DFT results

compound  space group  case  method  result
Cu<sub>3</sub>CS<sub>4</sub>  I-42m, No. 121  -  r²SCAN+D3(BJ)  theoretical band-gap energy 0.00 eV
Sr<sub>2</sub>CuNi<sub>3</sub>P<sub>4</sub>  P-4m2, No. 115  -  PET-OMat-S (machine-learned potential)  modulus of rigidity (Hill average) 57.66 GPa; isotropic Young's modulus in the Voigt–Reuss–Hill (VRH) scheme 144.5 GPa; elastic stiffness c11 167.6 GPa; elastic stiffness c12 59.49 GPa; elastic stiffness c13 65.06 GPa; elastic stiffness c33 163.6 GPa
Co<sub>2</sub>Pd<sub>2</sub>Cu<sub>3</sub>  Imm2, No. 44  [100] axis strained uniaxially by +2%  DFT-PBEsol  atomic volume 12.2 Å3/atom
ordered Ba<sub>0.5</sub>Sr<sub>0.5</sub>Zn  R3m, No. 160  -  DFT (r2SCAN)  heat of formation -0.20 eV/atom
Cu<sub>2</sub>CdSnS<sub>3</sub>Se  Cm, No. 8  Cm site ordering, fraction of unlike pairs = 67%  PET-OMAD-S (machine-learned potential)  atomic volume 21.5 Å3/atom
YTiAu<sub>6</sub>  P1, No. 1  P1 site ordering, fraction of unlike pairs = 50%  DFT (r2SCAN)  heat of formation -0.54 eV/atom
BaCuGa<sub>2</sub>  Cmcm, No. 63  -  DFT (r2SCAN)  bulk modulus B 52 GPa
MgHfO3  P4mm  -  rSCAN  theoretical band-gap energy 2.64 eV